Calculated properties

amorphous InGaZnO4 of low density (5.24 g/cm³), O atom (bonded to 1 In, 2 Ga and 1 Zn; 3.27 Å from the defect) at interstitial H (charge -1; as H on metal; nearest metals Ga at 1.5 Å, Zn at 2.7 Å, Ga at 2.8 Å, Ga at 3.0 Å and In at 3.0 Å); r²SCAN (remark: such values missed their lab check; a learned potential made the glass; usually not the lowest form at this charge); ¹⁷O quadrupolar coupling constant C_Q: 4.64 MHz; EFG asymmetry parameter η: 0.55